Computed values

Formula & Space group & System & Functional & Remark & Result \\
\hline
free-standing ZrO2 slab (parent phase: non-polar orthorhombic Pbcn, orientation: (100), cation layers: 6) & - & indexed on a 5.0 × 5.6 × 5.2 Å cell, bare & one-shot HSE06 on r²SCAN+rVV10 orbitals and geometries & not checked against measurements; the Pbcn crystal isn't quite a minimum; it may have no barrier to the lower form; only metastable; the k-mesh can miss a band edge & ionisation potential averaged over the two faces 7.83 eV; mean electron affinity of the two faces 2.88 eV \\
reconstruction of clean monoclinic HfO2(001) in which 2 Br were then put in place of O at 0.9 per nm² & - & recoil ejection of HfBr from the surface, kick along the outward normal to the group HfBr as a whole with ligands that it shared with its neighbours, which has 4 Hf-O and 1 Hf-Br bonds to the surface and whose Hf lies 1.93 Å below the highest atom, 1.06 nm² cell at 0 K & HSE06 on r²SCAN geometries & not checked against measurements & unrelaxed removal energy of neutral HfBr (all atoms fixed) 18.62 eV \\
hydroxylated Y2O3 (bixbyite) (111), 3.1 bridging OH/nm^2 & - & reaction O-Y(C5H5)2* + H2O → O-Y(C5H5)(OH)* + CpH (co-reactant's ligand exchange; following O-H* + YCp3 → O-Y(C5H5)2* + CpH; the grafted Y is bonded to one O and one OH of the surface), 1.94 nm² cell & r²SCAN+rVV10 & - & r(Y-O), bond formed, in the product geometry 2.13 Å \\
CTa2 & P-3m1, no. 164 & calcium diffusion by exchange with a vacancy, on Ta's site, paired with a vacancy of Ta & RPBE on r²SCAN geometries & not checked against measurements; activation energies built on it missed their lab check & migration energy in the (001) plane 4.20 eV; upper-bound activation energy for migration in three dimensions 6.54 eV; E_saddle,max (solute hops) − E_min (solute–vacancy pair) 2.93 eV \\